Simulation summary

VOF3 (P21/c) was studied in r2SCAN meta-GGA, where its rms deviation of oxygen atoms from their equilibrium positions along one axis at 0 K equals 7.2 pm, its rms deviation of oxygen atoms from their equilibrium positions along one axis at room temperature equals 14.9 pm, its rms deviation of fluorine atoms from their equilibrium positions along one axis at 0 K equals 6.6 pm, its rms deviation of fluorine atoms from their equilibrium positions along one axis at room temperature equals 13.4 pm, its rms deviation of vanadium atoms from their equilibrium positions along one axis at 0 K equals 4.5 pm and its rms deviation of vanadium atoms from their equilibrium positions along one axis at room temperature equals 10.9 pm. LaAgO3 (Pbcm) (at 300 K) was studied in r2SCAN meta-GGA, where its 50% quantile of the κ_L-weighted phonon frequency distribution for a 100 nm grain size equals 71 cm⁻¹ and its 90% quantile of the κ_L-weighted phonon frequency distribution for a 100 nm grain size equals 183 cm⁻¹. rhombohedral CuSiAsS (R3m) (absolute temperature 300 K) was studied in r2SCAN meta-GGA, where its third-order force as a percentage of the second-order force for classical thermal displacements equals 17, its four-phonon percentage of the total scattering rate of heat-carrying phonons equals 14 and its percent of lattice heat conduction due to interband phonon tunneling equals 1. Mobile electrons in orthorhombic BaLaAgTe2S (Cmcm) was studied in r2SCAN+SOC, where its Seebeck coefficient (1e+18 cm⁻³ doping, 300 K) equals -425 μV K⁻¹, its Seebeck coefficient (1e+19 cm⁻³ doping, 300 K) equals -233 μV K⁻¹, its Seebeck coefficient (1e+20 cm⁻³ doping, 300 K) equals -81 μV K⁻¹ and its Seebeck coefficient (1e+21 cm⁻³ doping, 300 K) equals -22 μV K⁻¹. Within r2SCAN meta-GGA, orthorhombic BaZrO3 (barium zirconate) (Imma) is found to have a Ba phonon band center of 96 cm⁻¹, a Zr phonon band center of 232 cm⁻¹ and an O phonon band center of 356 cm⁻¹. Within r2SCAN meta-GGA, monoclinic BaMg3GeN4 (Cm) (absolute temperature 600 K) is found to have a 50% quantile of the κ_L-weighted phonon frequency distribution of 64 cm⁻¹ and a 90% quantile of the κ_L-weighted phonon frequency distribution of 324 cm⁻¹. tetragonal Na4SnSe4 (P-42_1c) was studied in r2SCAN and r2SCAN+rVV10, where its highest polar LO phonon frequency equals 253 cm⁻¹. Mobile electrons in orthorhombic YAlS3 (Pnma) was studied in r2SCAN+SOC, where its Seebeck coefficient (1e+18 cm⁻³ doping, 600 K) equals -703 μV K⁻¹, its Seebeck coefficient (1e+19 cm⁻³ doping, 600 K) equals -505 μV K⁻¹, its Seebeck coefficient (1e+20 cm⁻³ doping, 600 K) equals -310 μV K⁻¹ and its Seebeck coefficient (1e+21 cm⁻³ doping, 600 K) equals -134 μV K⁻¹.